Calculated properties

formula	symmetry	case	theory	result
zirconium silicide (ZrSi₂)	Cmcm, No. 63	vanadium diffusion via vacancies, Zr-site substitution with a V_Zr partner, c < a < b setting	DFT (r2SCAN)	Bader charge of V (in the lowest state) 0.96 e; magnetic moment of V (in the lowest state) 0 μB; relaxation volume (in the lowest state) -19.5 Å³; shortest V-Si distance (in the lowest state) 2.54 Å
one V atom on a free-standing graphene membrane with a F-terminated nanopore made by removing one six-membered ring, with 6 rim atoms bearing one F each	-	at the site where it adsorbs	r²SCAN+rVV10	Bader charge of V 1.09 e; Hirshfeld moment of V 2.88 μB; net spin moment 3 μB; shortest V-C distance 1.93 Å; shortest V-F distance 2.10 Å
iridium silicide (IrSi)	Pnma, No. 62	interstitial vanadium atom	DFT (r2SCAN)	Bader charge of V 1.05 e; magnetic moment of V 0.73 μB; relaxation volume 18.0 Å³; shortest V-Si distance 2.32 Å; shortest V-Ir distance 2.42 Å